{"formula": "NaAlSnTe2Se2", "sg": "C2", "xc": "SCAN0", "remark": "doubtful: it includes the strain energy of another functional's geometry", "alloy formation enthalpy from the I-4 parent compounds NaAlSnSe4 and NaAlSnTe4 [meV per atom]": -0.653}